First-principles data

| Formula | System | Method | Remark | ¹⁷O quadrupolar coupling constant C_Q [MHz] |
|---|---|---|---|---|
| glassy InGaZnO$_{4}$ | O atom (bonded to 1 In, 1 Ga and 1 Zn; to 2 In, 1 Ga and 1 Zn without the defect; 2.99 Å from the defect) at interstitial H (charge -1; as a hydroxyl; nearest metals Ga at 2.3 Å, Ga at 2.5 Å, Zn at 2.8 Å, In at 2.9 Å and In at 3.0 Å) | HSE06 on r²SCAN geometries | such values missed their lab check; a learned potential made the glass; it may ionize in a larger cell; metals trap two of the electrons, and in HSE06 such forms are almost never as stable as charge +1; includes a lasting rearrangement of the glass | 5.01 |
| amorphous In-Ga-Zn oxide (In:Ga:Zn = 1:3:2) | O atom (bonded to 1 In and 2 Ga; 3.22 Å from the defect) at interstitial H (charge -1; as a hydroxyl; nearest metals Zn at 2.4 Å, Zn at 2.5 Å, Zn at 2.8 Å, In at 2.9 Å and Ga at 2.9 Å) | LAK on r²SCAN geometries | such values missed their lab check; a learned potential made the glass; metals trap two of the electrons, and in HSE06 such forms are almost never as stable as charge +1 | 5.89 |